## otherwise H-covered Si(111), band of the antisymmetric Si-H stretch of SiH2 bonded to two Si (one mode per cell) at the reacting site after the step Si2H6(g) → Si2H5* + H* (at two neighbouring top atoms (bare Si and bare Si)), 1.2 nm² cell
r²SCAN+rVV10 results
remark: not checked against measurements; the product may have lower forms
integrated IR absorption intensity per cell, polarised along the surface normal: 0.0 km/mol

## OH-terminated α-cristobalite SiO₂(101) with 4.9 single Si-OH groups per nm², band of the O-H stretch of OH bonded to Si (one mode per cell) at the reacting site before the step O-SiMe3* + MgCp2 → O-Mg(C5H5)* + Si(C5H5)Me3 (earlier: SiMe3(NMe2) binds at O-H and loses NMe2 as HNMe2), 1.6 nm² cell
r²SCAN+rVV10 results
remark: not checked against measurements
integrated IR absorption intensity per cell, polarised along the surface normal: 31 km/mol

## NH₂/NH-terminated β-Si₃N₄(101̄0) (4.5 NH₂ nm⁻², 4.5 NH nm⁻²), band of the wag of NH2 bonded to Si (mixed with the motion of the slab's own bonds; 6 modes per cell) at the reacting site before the step N-H* + HfCl4 → N-HfCl3* + HCl, 1.3 nm² cell
DFT-PBEsol results
remark: not checked against measurements; less sure, as it couples to atoms that were held
integrated IR absorption intensity per cell, polarised along the surface normal: 190 km/mol

## hydroxyl-terminated α-Al₂O₃(0001) (15.3 μ-OH/nm²), band of the bend of OH bonded to two Al (mixed with the rock of CH3 bonded to Si; the 3rd highest in wavenumber of 3 such; 5 modes per cell) at the reacting site before the step O-SiMe3* + Al2Me6 → O-Al2Me5* + SiMe4 (earlier: SiMe3(NMe2) binds at O-H and loses NMe2 as HNMe2), 1.4 nm² cell
DFT-PBEsol results
remark: not checked against measurements
integrated IR absorption intensity per cell, polarised along the surface normal: 38 km/mol

## amorphous InGaZnO₄ surface carrying 6.9 × 10¹⁴ OH/cm², band of the O-H stretch of OH bonded to Ga and In (one mode per cell) at the reacting site after the step O-H* + O-AlCl2* → (O)2AlCl* + HCl (earlier: AlCl3 monomer binds at O-H and loses Cl as HCl), 1.2 nm² cell
r²SCAN+rVV10 results
remark: not checked against measurements; one small patch, and a learned potential made the glass; other bonds also changed, which the equation doesn't show; the product may have lower forms
integrated IR absorption intensity per cell, polarised along the surface normal: 23 km/mol